Simulation summary

## Mn5Ni (P63/mmc, hexagonal)
BLYP results
density of states within about 0.4 eV of the Fermi level: 1.280 states/eV per atom
spin polarisation near the Fermi level: 10.54 %
largest spin moment on one atom: 2.495 μB

## CoAuAg4Sn6 (P-3m1, trigonal), at the lattice parameters of CoAuCu4Sn6
SG4 results
density of states within about 0.4 eV of the Fermi level: 0.402 states/eV per atom

## MnNi2 (C2/m, monoclinic), under uniaxial strain of +0.75% in the [010] direction
DFT-PBEsol results
density of states within about 0.4 eV of the Fermi level: 1.173 states/eV per atom
largest spin moment on one atom: 2.745 μB
energy relative to the unstrained cell: 0.350 meV/atom
uniaxial stress, positive in tension: 1.610 GPa

## Fe3Co3PdNi5 (Pmm2, orthorhombic), external pressure of 12 GPa
SOGGA results
density of states within about 0.4 eV of the Fermi level: 0.836 states/eV per atom
spin polarisation near the Fermi level: -45.03 %
largest spin moment on one atom: 2.771 μB

## Mo2W2PdPt7 (Pmm2, orthorhombic), under biaxial strain of +0.75% in the (001) plane
BEEF-vdW results
density of states within about 0.4 eV of the Fermi level: 0.588 states/eV per atom

## TaVB4 (Pmma, orthorhombic)
AM05 results
density of states within about 0.4 eV of the Fermi level: 0.406 states/eV per atom

## TiNbC (P3m1), P3m1 order with 50% unlike pairs
DFT-r2SCAN results
density of states within about 0.4 eV of the Fermi level: 0.750 states/eV per atom
energy relative to the P-3m1 order with 12% unlike pairs: 9.500 meV/atom

## PtTe (P42/m, tetragonal)
DFT-PBEsol results
density of states within about 0.4 eV of the Fermi level: 0.247 states/eV per atom

## La3Ni2S6 (I4/mmm)
DFT-PBEsol results
density of states within about 0.4 eV of the Fermi level: 0.564 states/eV per atom

## Ag7AuCd2Sb (Cm, monoclinic)
rMS-RPBEl results
density of states within about 0.4 eV of the Fermi level: 0.267 states/eV per atom

## Sr2Mo3O8 (C2/m, monoclinic)
DFT (LDA) results
density of states within about 0.4 eV of the Fermi level: 0.196 states/eV per atom

## Hf2Nb2WC5 (R3m, rhombohedral), R3m site ordering, fraction of unlike pairs = 10%
OFR2 results
density of states within about 0.4 eV of the Fermi level: 0.311 states/eV per atom

## Al4Zr3C6 (R-3m, rhombohedral)
DFT-PBEsol results
density of states within about 0.4 eV of the Fermi level: 0.167 states/eV per atom

## Al3VC2P2 (P-3m1, trigonal)
DFT-r2SCAN results
density of states within about 0.4 eV of the Fermi level: 0.326 states/eV per atom

## W2Co4CuNi (P4/nmm, tetragonal), at the lattice parameters of W2Rh4CuNi
DFT-r2SCAN results
density of states within about 0.4 eV of the Fermi level: 1.046 states/eV per atom
spin polarisation near the Fermi level: -26.34 %
largest spin moment on one atom: 1.721 μB

## NbSi7C3Ge5 (R3m, rhombohedral)
DFT-PBEsol results
density of states within about 0.4 eV of the Fermi level: 0.275 states/eV per atom